Computed values

DFT-r2SCAN run on TiSnO3 [Amm2], using the GeTiO3 cell parameters finished: hole effective mass (harmonic mean over directions) = 0.452 m_e
DFT-r2SCAN run on Al5Ga2P7 [R3m] finished: hole effective mass (harmonic mean over directions) = 0.347 m_e
DFT-PBEsol run on Hg2Cs2Se3 [C2/m] (remark: doubtful: the gap is so narrow that the bands may be inverted) finished: hole effective mass (harmonic mean over directions) = 0.272 m_e
PBEsol+D3 run on Al2Cd2S2Se3 [P-3m1] finished: hole effective mass (harmonic mean over directions) = 0.414 m_e
DFT-r2SCAN run on MoGd2O6 [I-42m] finished: hole effective mass (harmonic mean over directions) = 2.304 m_e, maximum site-projected spin moment = 6.753 μ_B
DFT-PBEsol run on orthorhombic BaSi2 [Pnma], (010) in-plane biaxial strain of -0.75% finished: hole effective mass (harmonic mean over directions) = 0.448 m_e, strain energy = 0.663 meV/atom, mean in-plane stress (negative in compression) = -0.503 GPa
DFT-r2SCAN run on Fe2Sr2NaN3 [C2/c] (remark: doubtful) finished: hole effective mass (harmonic mean over directions) = 1.220 m_e
DFT-PBEsol run on SnMg2SiN4 [I-42m], at 4.5 gigapascals finished: hole effective mass (harmonic mean over directions) = 1.429 m_e
rev-vdW-DF2 run on ZnAt2 [P6_3mc] finished: hole effective mass (harmonic mean over directions) = 0.477 m_e
r²SCAN+D3(BJ) run on ZrTeFI [R3m] finished: hole effective mass (harmonic mean over directions) = 0.838 m_e, VRH shear modulus G = 17.29 GPa, E_Hill = 44.56 GPa, second-order elastic constant C11 = 105.8 GPa, second-order elastic constant C12 = 50.04 GPa
rVV10 run on C10H4Br4N2 [Cc] finished: hole effective mass (harmonic mean over directions) = 4.883 m_e
DFT-r2SCAN run on AuAgBa4O6 [Cmcm] finished: hole effective mass (harmonic mean over directions) = 0.866 m_e